DFT results

Task: estimate the GGA-PBE result for Ni₄Pd₂Pt₃Fe₃ [Pmm2] (+1.12% shear strain between [010] and [100]).
Answer: density of states within about 0.4 eV of the Fermi level 0.972 states/eV per atom, spin polarisation near the Fermi level -52.07 %, largest spin moment on one atom 3.154 μB, energy relative to the unstrained cell 0.580 meV/atom and shear stress 1.247 GPa

Q: What does WC give for zinc-blende InSb [F-43m] (+2% uniaxial strain along [110], other dimensions held)?
A: The energy relative to the unstrained cell is 2.372 meV/atom and the uniaxial stress, positive in tension is 1.459 GPa.

Q: What does GGA-PBE give for Sn₂Cu₄SiGeO₁₂ [R3]?
A: The largest spin moment on one atom is 0.669 μB.

Task: estimate the r²SCAN result for NbAgOH₃ [P-1].
Answer: density of states within about 0.4 eV of the Fermi level 0.241 states/eV per atom